Calculated properties

Formula, System, Method, Remark, Result
gas-phase ligand-exchange reaction Ti(C2H5)2F2 + Zn(C2H5)2 → Ti(C2H5)3F + Zn(C2H5)F, -, ωB97X-D3(BJ), -, reaction entropy at 298 K and 1 bar 1.6 J/(mol K); zero-point contribution to the reaction enthalpy -3.3 kJ/mol
gas-phase reaction Hf(CH3O)3Cp + SiH3NHSiH3 → Hf(N(SiH3)2)(CH3O)2Cp + CH3OH, second reactant: a molecular model of an imide bridge; surface modeled: silicon nitride, ωB97X-D3(BJ), -, reaction entropy at 298 K and 1 bar -24.5 J/(mol K)
gas-phase reaction Rh(Me-amd)(CO)2 + H → Rh(CH3NC(CH3)NCH2)(CO)2 + H2, "Me-amd: N,N'-dimethylacetamidinate", ωB97X-D3(BJ), -, reaction entropy at 298 K and 1 bar 9.6 J/(mol K)
the gas-phase ligand exchange RhH2Cl + BH3 → RhH3 + BH2Cl, -, ωB97X-D3(BJ), -, reaction entropy at 298 K and 1 bar -0.2 J/(mol K); zero-point contribution to the reaction enthalpy -0.2 kJ/mol
protonolysis reaction Ta(OH)I4(g) + H2O(g) → Ta(OH)2I3(g) + HI(g), -, ωB97X-D3(BJ), -, reaction entropy at 298 K and 1 bar -8.1 J/(mol K); zero-point contribution to the reaction enthalpy -6.9 kJ/mol
protonolysis reaction Al(CH3)2I(g) + HI(g) → Al(CH3)I2(g) + CH4(g), -, ωB97X-D3(BJ), -, reaction entropy at 298 K and 1 bar -10.3 J/(mol K); zero-point contribution to the reaction enthalpy 12.8 kJ/mol
addition channel of the gas-phase OsO4 + N2H4 reaction leading to OsO3(NH2NH)(OH), -, ωB97X-D3(BJ), "a species has a lower, rearranged form", reaction entropy at 298 K and 1 bar -143.3 J/(mol K); zero-point contribution to the reaction enthalpy 3.2 kJ/mol
gas-phase reaction HfCp2Cl2 + HOSiH2OSiH2OH → Hf(OSiH2OSiH2OH)CpCl2 + CpH, second reactant: a molecular model of a pair of neighbouring silanols; surface modeled: silica, ωB97X-D3(BJ), "the new group bends back onto the metal, which a surface may not allow", reaction entropy at 298 K and 1 bar -16.1 J/(mol K); zero-point contribution to the reaction enthalpy -3.1 kJ/mol
gas-phase protolysis Ir(acac)(cod) + (CH3)2NNH2 → Ir(CH3N(CH3)NH)(cod) + Hacac, "Hacac: acetylacetone (enol), acac: acetylacetonate, cod: 1,5-cyclooctadiene", ωB97X-D3(BJ), -, reaction entropy at 298 K and 1 bar 12.5 J/(mol K); zero-point contribution to the reaction enthalpy -3.7 kJ/mol
the gas-phase abstraction Ru(CH2CHCHCH2)(PhEt) + O → Ru(cyclo[C(CH2CH2)CHCHCHCHCH])(CH2CHCHCH2) + OH, PhEt: ethylbenzene, ωB97X-D3(BJ), -, reaction entropy at 298 K and 1 bar 27.6 J/(mol K); zero-point contribution to the reaction enthalpy -17.0 kJ/mol
gas-phase reaction ZrCpF3 → ZrCpF2 + F, -, PBE0-D3(BJ), not checked against measurements, reaction entropy at 298 K and 1 bar 138 J/(mol K)
addition channel of the gas-phase RuOF4 + SiH2Cl2 reaction leading to Ru(SiH2ClO)ClF4, -, ωB97X-D3(BJ), "spin-contaminated; a species has a lower, rearranged form", reaction entropy at 298 K and 1 bar -152.4 J/(mol K); zero-point contribution to the reaction enthalpy 2.5 kJ/mol